[harmonic transition-state theory on r²SCAN+rVV10//rev-vdW-DF2] CH3CH2OH* → CH3CH2O* + H* step on the (0001) facet of Ru precovered with 1.3 DMPD per nm², 1.59 nm² cell, dmpd: 2,4-dimethylpentadienyl (remark: the same calculation in rev-vdW-DF2 missed its lab check on clean surfaces' barriers): decadic logarithm of the forward rate coefficient in s⁻¹ at 200 °C = 8.2, decadic logarithm of the forward rate coefficient in s⁻¹ at 300 °C = 9.0, decadic logarithm of the forward rate coefficient in s⁻¹ at 400 °C = 9.6, base-10 logarithm of the per-site reverse rate constant in s⁻¹ at 300 °C and unit coverages = 2.2
[r2SCAN] interstitial O at the coincidence interface of Pnma NiSi(010) with Ta-terminated WC-type TaN(0001), one solute atom per 1.42 nm², matched at 5:19 surface cells, rotated by 7.4°, TaN strained by 3.5% and -3% (remark: not checked against measurements; an idealized interface, with no sites tried inside the TaN; the host has moments that may be an artifact; the conductor would break within itself first): free-surface segregation energy from its most stable form, which pushes one Ni off its site into an interstice, in bulk NiSi (negative if bound) (solute on the NiSi fracture surface) = -3.99 eV